First-principles data

rev-vdW-DF2//r2SCAN+rVV10 predicts that the reaction Ru(EtCp)2 → C14H17Ru* + H* (by C-H scission, on the surface's metal atoms; Ru(EtCp)2 = bis(ethylcyclopentadienyl)ruthenium) on clean TiN(100) surface (1.16 nm² supercell) (remark: r2SCAN+rVV10 missed its lab check on barriers; crowded by its periodic images; its electronic state is in doubt) has a ΔE‡ (from the adsorbed state) of 1.35 eV. r2SCAN+rVV10 gives the reaction O-H* + MoCl5 → O-MoCl4* + HCl at a full inhibitor layer of butanethiol (bound by BuSH + OH* → C4H9S* + H2O; 2.7 per nm²) on amorphous TiO2 with 4.1×10¹⁴ OH/cm² (1.46 nm² supercell) (remark: an unconfirmed saddle; one patch of a glass that a learned potential made) a Bader atomic charge of the O atom taking part in the reaction, at the transition state of -1.20 e, a Bader atomic charge of the H atom taking part in the reaction, at the transition state of 0.47 e, a Bader atomic charge of the Mo atom taking part in the reaction, at the transition state of 2.02 e and a Bader atomic charge of the Cl atom taking part in the reaction, at the transition state of -0.49 e. r2SCAN on r2SCAN+rVV10 geometries predicts that a C atom (in C4H10AlO; bonded to 3 H and C; 3.7 Å above the adsorbate-free surface's top heavy atom) of reacted AlMe2(OiPr) (split into C4H10AlO (on Mo) and CH3 (on Mo)) on adsorbate-free Mo (110) facet (surface concentration Γ = 0.89 nm⁻²) (remark: other products may be lower) has a ground-state partial charge on C from Bader analysis of -0.05 e, a Q_Bader of C (final state, incl. core-hole charge) of -1.13 e and a screening electrons gained by the adsorbate with the core hole (Bader count, which overstates charge transfer) of 0.54. PBEsol on r2SCAN+rVV10 geometries gives a free-standing (111) film of 5 cation layers cut from cubic P-43m ZrO2 (at -6% biaxial strain, bare, held to its symmetry) (remark: not checked against measurements; includes the effect of the field from its faces' net charge; keeps its phase only while its symmetry is held) a slab excess energy over the equally strained bulk, divided by the combined area of both faces of 0.665 J/m² and a ΔE vs. unstrained bulk m-phase (P21/c) of 416.1 meV per cation. HSE06 (partly with r2SCAN force constants) + T-matrix and Boltzmann transport predicts that substitutional Pb on the In site in indium phosphide (InP) (defects of charge +1 at 1 × 10²⁰ cm⁻³, no scattering by free electrons or holes) (remark: the same calculation in r2SCAN missed its lab check on dopants that give free carriers; the defect's scattering is probably a little low) has a relative lowering of the 300 K lattice thermal conductivity of 56 % and a thermal resistivity increment ΔW (300 K) of 18 m K/kW. transition-state theory on PBEsol with r2SCAN+rVV10's prefactor gives a Rh adatom on Cu(110) (remark: the same calculation in r2SCAN+rVV10 missed its lab check on barriers) a k_hop,2 per path, second-easiest direction (T = 25 °C) of 4.5e-25 s⁻¹, a k_hop,2 per path, second-easiest direction (T = 100 °C) of 1.2e-17 s⁻¹, a k_hop,2 per path, second-easiest direction (T = 250 °C) of 3.4e-09 s⁻¹ and a k_hop,2 per path, second-easiest direction (T = 400 °C) of 0.00016 s⁻¹. rev-vdW-DF2 gives the reaction CH2CO* → CH2* + CO* on Ru(0001) (remark: this method missed its lab check; no saddle, as the path falls straight to the products) an activation energy along the proposed path, from the adsorbed reactant of 0.41 eV and an energy of the highest point on the proposed path relative to the gas-phase reactant of -1.67 eV. HSE predicts that the nitrogen-on-oxygen substitutional defect in amorphous indium-gallium-zinc oxide (In:Ga:Zn molar ratio of 3:1:2) (O site, originally CN = 3 with r(O–In) = 2.07, 2.13, 2.15 Å) (remark: a learned potential made the glass; not checked against measurements, and a related check on crystals missed; a single hole may be bound too weakly; one site in one model) has a (0/-1) CTL below the CBM of -0.38 eV and a (0/-1) CTL above the VBM of 2.69 eV.